| Formula | Space group | Functional | Remark | Formation energy per atom [eV/atom] |
|---|---|---|---|---|
| tetragonal KNaHgTe2 | I-4m2 | GGA-PBEsol | - | -0.7 |
| monoclinic Ba3LaO4 | C2/m | HSE | - | -2.6 |
| Y2IrRh | Fm-3m | PET-OMat-S (machine-learned potential) | - | -0.8 |
| CsNaCdO2 | C2/m | HSE | - | -1.1 |
| monoclinic ZrPt2S5Se | Cm | r²SCAN+rVV10 | - | -0.9 |
| monoclinic YScSe2O6F2 | Pm | GGA-PBEsol | - | -2.4 |
| hexagonal indium(I) oxide (In2O) | P6_3mc | WC | doubtful: it includes the strain energy of another functional's geometry | -0.7 |
| HfMn3P2 | I4mm | HSE | doubtful | -0.6 |